DFT results

crystal; system; method; result
gaseous AuH⁺; doublet, cation of: gold monohydride; ωB97X-D3(BJ); "Hirshfeld charge on the Au atom 0.89 e; Hirshfeld charge on the H atom 0.12 e; Hirshfeld spin population on the Au atom 0.83; Hirshfeld spin population on the H atom 0.17"
gaseous AuMe2(PMe3)⁻; singlet, in loosely held pieces, anion of: dimethyl(trimethylphosphine)gold; ωB97X-D3(BJ); Hirshfeld charge on the Au atom 0.01 e
gaseous AuS⁺; triplet, cation of: gold monosulfide; ωB97X-D3(BJ); "Hirshfeld charge on the Au atom 0.61 e; Hirshfeld charge on the S atom 0.39 e; Hirshfeld spin population on the Au atom 0.25; Hirshfeld spin population on the S atom 1.75"
gaseous Au(PF3); name: (trifluorophosphine)gold; ωB97X-D3(BJ); "Hirshfeld charge on the Au atom -0.10 e; Hirshfeld charge on the trifluorophosphine ligand 0.09 e; Hirshfeld spin population on the Au atom 0.85; Hirshfeld spin population on the trifluorophosphine ligand 0.15"
gaseous AuI⁻; doublet, anion of: gold monoiodide; ωB97X-D3(BJ); "Hirshfeld charge on the Au atom -0.43 e; Hirshfeld charge on the I atom -0.57 e; Hirshfeld spin population on the Au atom 0.81; Hirshfeld spin population on the I atom 0.20"
gaseous Au(OH)⁺; doublet, cation of: hydroxogold; ωB97X-D3(BJ); "Hirshfeld charge on the Au atom 0.76 e; Hirshfeld charge on the hydroxo ligand 0.24 e; Hirshfeld spin population on the Au atom 0.14; Hirshfeld spin population on the hydroxo ligand 0.86"
gaseous AuMe; name: methylgold; ωB97X-D3(BJ); "Hirshfeld charge on the Au atom 0.12 e; Hirshfeld charge on the methyl ligand -0.12 e"
gaseous AuI2⁻; singlet, anion of: gold diiodide; ωB97X-D3(BJ); "Hirshfeld charge on the Au atom -0.03 e; Hirshfeld charge on each I atom -0.48 e"
gaseous AuCl(CO)⁻; doublet, anion of: carbonylchlorogold; ωB97X-D3(BJ); "Hirshfeld charge on the Au atom 0.01 e; Hirshfeld charge on the Cl atom -0.53 e; Hirshfeld charge on the carbonyl ligand -0.48 e; Hirshfeld spin population on the Au atom 0.21; Hirshfeld spin population on the Cl atom 0.05; Hirshfeld spin population on the carbonyl ligand 0.74"
gaseous AuMe⁺; doublet, cation of: methylgold; ωB97X-D3(BJ); "Hirshfeld charge on the Au atom 0.77 e; Hirshfeld charge on the methyl ligand 0.23 e; Hirshfeld spin population on the Au atom 0.67; Hirshfeld spin population on the methyl ligand 0.33"